Calculated properties

## single Sc_Al defect 1.1 Å beneath the Al-terminated Al3Ti(110) surface
RPBE on rescaled rev-vdW-DF2 geometries results
remark: the same calculation in rev-vdW-DF2 missed its lab check on pure metals
substitution energy (Sc taken from solid Sc, Al returned to solid Al): 0.49 eV
segregation energy (from the like site 4.0 Å deep, negative if this site is favored): -0.11 eV